Calculated properties

PBEsol on HSE06 geometries run on bixbyite yttrium oxide, nitrogen–silicon complex (N_O–Si_Y), charge +3, spin 1/2, on the Y site with 6 O at a mean 2.28 Å, about C1 symmetry, nucleus: Y with 6 O at 2.18 to 2.47 Å, 3.37 Å from the atom with the most spin (remark: the isotropic part lacks core polarization) finished: isotropic ⁸⁹Y hyperfine coupling a = -7.29 MHz, axial ⁸⁹Y hyperfine coupling b (A∥ = a + 2b) = -1.06 MHz